r2SCAN, for the best-conducting or the mean polarisation gives Na3RhSi [P4/mmm] a lowest plasmon energy (best-conducting or mean polarization) of 6.63 eV. r2SCAN, for the best-conducting or the mean polarisation gives Mg3Cu2Sn3 [P3m1] a lowest plasmon energy (best-conducting or mean polarization) of 2.27 eV. PBEsol, for the best-conducting or the mean polarisation predicts that Na2Sr2Tl [I4/mmm] (wavelength: 633, thickness: 10) has a lowest plasmon energy (best-conducting or mean polarization) of 6.43 eV. r2SCAN, for the best-conducting or the mean polarisation gives Ba2Pd4Sb2S [P-3m1] a lowest plasmon energy (best-conducting or mean polarization) of 11.49 eV. r2SCAN, for the best-conducting or the mean polarisation gives β-LuAlB4 a lowest plasmon energy (best-conducting or mean polarization) of 20.24 eV. r2SCAN+rVV10, for the best-conducting or the mean polarisation predicts that HfTiCCl2 [P3m1] has a lowest plasmon energy (best-conducting or mean polarization) of 2.24 eV. r2SCAN+rVV10, for the best-conducting or the mean polarisation gives TaTe4 [P4/mcc] a lowest plasmon energy (best-conducting or mean polarization) of 0.90 eV. r2SCAN, for the best-conducting or the mean polarisation gives Ac2CdH2 [I4/mmm] (wavelength: 633, thickness: 10) a lowest plasmon energy (best-conducting or mean polarization) of 9.18 eV. r2SCAN+rVV10, for the best-conducting or the mean polarisation predicts that AcTeSe [P4/nmm] has a lowest plasmon energy (best-conducting or mean polarization) of 2.31 eV. r2SCAN, for the best-conducting or the mean polarisation predicts that Y2SbS [R-3m] (remark: above a zero of ε1 at 1.42 eV that is too damped to count) has a lowest plasmon energy (best-conducting or mean polarization) of 15.67 eV. PBE, for the best-conducting or the mean polarisation predicts that ScNi [Pm-3m] (wavelength: 800, thickness: 10) has a lowest plasmon energy (best-conducting or mean polarization) of 12.72 eV. PBE, for the best-conducting or the mean polarisation gives Zr3Al2C4 [R-3m] (wavelength: 633, thickness: 10) a lowest plasmon energy (best-conducting or mean polarization) of 19.46 eV. r2SCAN, for the best-conducting or the mean polarisation predicts that LiMgAuIn [F-43m] has a lowest plasmon energy (best-conducting or mean polarization) of 1.96 eV. r2SCAN+rVV10, for the best-conducting or the mean polarisation gives Ba2In13BiTe2 [Cmcm] (wavelength: 633, thickness: 10) a lowest plasmon energy (best-conducting or mean polarization) of 11.21 eV. r2SCAN, for the best-conducting or the mean polarisation predicts that Sr2AuSi3 [Fmmm] has a lowest plasmon energy (best-conducting or mean polarization) of 13.03 eV. r2SCAN+rVV10, for the best-conducting or the mean polarisation gives KSrPt2P2 [P-3m1] a lowest plasmon energy (best-conducting or mean polarization) of 3.97 eV. r2SCAN, for the best-conducting or the mean polarisation predicts that NaPtB [P-6m2] has a lowest plasmon energy (best-conducting or mean polarization) of 2.13 eV. PBEsol, for the best-conducting or the mean polarisation predicts that Li3CaHg2 [P6/mmm] (wavelength: 555, thickness: 10) has a lowest plasmon energy (best-conducting or mean polarization) of 4.14 eV. r2SCAN, for the best-conducting or the mean polarisation gives Li2MgPb3 [P4/mmm] a lowest plasmon energy (best-conducting or mean polarization) of 3.23 eV. r2SCAN, for the best-conducting or the mean polarisation predicts that ThCr2Si2-type BaNi2As2 (remark: above a zero of ε1 at 1.68 eV that is too damped to count) has a lowest plasmon energy (best-conducting or mean polarization) of 12.85 eV. r2SCAN, for the best-conducting or the mean polarisation predicts that Mg5CuSn3 [P3m1] has a lowest plasmon energy (best-conducting or mean polarization) of 1.13 eV. PBEsol, for the best-conducting or the mean polarisation predicts that MgPtSi [F-43m] (wavelength: 633, thickness: 10) (remark: above a zero of ε1 at 2.85 eV that is too damped to count) has a lowest plasmon energy (best-conducting or mean polarization) of 16.58 eV. r2SCAN, for the best-conducting or the mean polarisation predicts that Sr3In [Fm-3m] (remark: above a zero of ε1 at 0.46 eV that is too damped to count) has a lowest plasmon energy (best-conducting or mean polarization) of 5.40 eV. r2SCAN, for the best-conducting or the mean polarisation gives LiTi5N6 [C2/m] (remark: above a zero of ε1 at 2.06 eV that is too damped to count) a lowest plasmon energy (best-conducting or mean polarization) of 12.45 eV. r2SCAN, for the best-conducting or the mean polarisation predicts that LiPt2Ga [Fm-3m] (remark: above a zero of ε1 at 6.45 eV that is too damped to count) has a lowest plasmon energy (best-conducting or mean polarization) of 18.03 eV. r2SCAN, for the best-conducting or the mean polarisation gives Hf4In5Al [P4/m] a lowest plasmon energy (best-conducting or mean polarization) of 13.84 eV. r2SCAN, for the best-conducting or the mean polarisation gives HfCuSi [Pnma] (remark: above a zero of ε1 at 0.85 eV that is too damped to count) a lowest plasmon energy (best-conducting or mean polarization) of 18.65 eV. r2SCAN, for the best-conducting or the mean polarisation gives ScZr2S4 [P2/m] a lowest plasmon energy (best-conducting or mean polarization) of 20.09 eV. PBEsol, for the best-conducting or the mean polarisation gives PdTl [P6/mmm] (wavelength: 633, thickness: 10) a lowest plasmon energy (best-conducting or mean polarization) of 10.36 eV. r2SCAN, for the best-conducting or the mean polarisation gives HfMo2B3 [Cmcm] (remark: above a zero of ε1 at 1.23 eV that is too damped to count) a lowest plasmon energy (best-conducting or mean polarization) of 23.89 eV. r2SCAN, for the best-conducting or the mean polarisation predicts that BaCdPb3 [I4mm] has a lowest plasmon energy (best-conducting or mean polarization) of 10.01 eV. r2SCAN, for the best-conducting or the mean polarisation predicts that Ba6Ge [P-31m] (remark: above a zero of ε1 at 0.82 eV that is too damped to count) has a lowest plasmon energy (best-conducting or mean polarization) of 7.15 eV.